{"compound": "MgO", "space_group": "Fm-3m", "system": "F on O's site next to a vacancy of Mg, charge 0, spin 1/2, about C4v symmetry, nucleus: F with 5 Mg at 2.07 to 2.18 Å, part of the defect, 4.31 Å from the atom with the most spin", "method": "DD-PBE0 on HSE06 geometries", "remark": "HSE06, which gave the structure, may spread the hole too far", "a_iso(¹⁹F) [MHz]": 0.09, "¹⁹F axial hyperfine parameter (A∥ − a_iso)/2 [MHz]": 0.83, "spin-up minus spin-down electron count in the atom's Voronoi cell [electrons]": 0.000}
{"compound": "HfO2", "space_group": "Pca21", "system": "C on O's site next to F on O's site, charge +2, spin 1/2, on the O site with 3 Hf at a mean 2.10 Å and the O site with 3 Hf at a mean 2.10 Å, about C1 symmetry, nucleus: F with 3 Hf at 2.15 to 2.43 Å, part of the defect, 2.76 Å from the atom with the most spin", "method": "r2SCAN on HSE06 geometries", "remark": "the electron may be partly the host's own; in a test radical the isotropic part was over 25% off the all-electron value", "a_iso(¹⁹F) [MHz]": 64.8, "¹⁹F axial hyperfine parameter (A∥ − a_iso)/2 [MHz]": 20.0}
{"compound": "monoclinic zirconium oxide", "system": "Si_{Zr}-F_{O} pair, charge 0, spin 1/2, on the O site with 4 Zr at a mean 2.21 Å, about C1 symmetry, nucleus: F with 3 Zr at 2.21 to 2.33 Å and 1 O at 2.48 Å, part of the defect, 2.76 Å from the atom with the most spin", "method": "HSE06 hybrid DFT", "remark": "this charge is never the stable one; in a test radical the isotropic part was over 25% off the all-electron value", "a_iso(¹⁹F) [MHz]": 282, "¹⁹F axial hyperfine parameter (A∥ − a_iso)/2 [MHz]": 31.7}
{"compound": "hexagonal lanthanum(III) oxide", "space_group": "P-3m1, trigonal", "system": "Sr_{La}-F_{O} pair, charge +1, spin 1/2, on the O site with 6 La at a mean 2.73 Å, about C1 symmetry, nucleus: F with 5 La at 2.79 to 2.83 Å, 1 Sr at 2.82 Å and 6 O at 3.05 to 3.18 Å, part of the defect, 3.98 Å from the atom with the most spin", "method": "HSE06 hybrid DFT", "remark": "a lower, rearranged state exists; in a test radical the isotropic part was over 25% off the all-electron value", "a_iso(¹⁹F) [MHz]": -0.57, "¹⁹F axial hyperfine parameter (A∥ − a_iso)/2 [MHz]": 0.85}